Calculated properties

Q: What does DFT-r2SCAN give for a (1 0 1) slab of AgCd2AlS4 [I-42m] (terminated by a half-occupied layer of Ag over S)?
A: The computed gap at face is 1.64 eV.

Q: What does r²SCAN+rVV10 give for a (0 0 1) slab of silver cyanate [P21/m] (terminated by O over C and N)?
A: The computed gap at face is 3.16 eV.

Q: What does DFT-r2SCAN give for the (110) surface of Na3POS3 [Cmc21] (ending in NaS over NaS and PO)?
A: The computed gap at face is 3.06 eV.

Task: estimate the r²SCAN+rVV10 result for a (10-13) slab of InGeS3 [P-31m] (terminated by S over S, Ge (out of GeS), S (out of GeS), In, S and S).
Answer: computed gap at face 1.44 eV

Q: What does r²SCAN+rVV10 give for the (10-110) surface of TlPrTe2 [R-3m] (ending in Te over TlPr) (remark: 4f levels left out)?
A: The computed gap at face is 0.72 eV.

Task: estimate the DFT-r2SCAN result for the (111) surface of double perovskite Ba2MgWO6 [Fm-3m] (ending in half a plane of Mg over BaO3).
Answer: computed gap at face 3.17 eV

Q: What does r²SCAN+rVV10 give for the (010) surface of CsCu2Br3 [Cmcm] (ending in half a plane of Cu over 2 Br)?
A: The computed gap at face is 1.88 eV.

Q: What does DFT-r2SCAN give for a (1 1 1) slab of C-type lutetium pyrosilicate (terminated by O over LuO)?
A: The computed gap at face is 4.67 eV.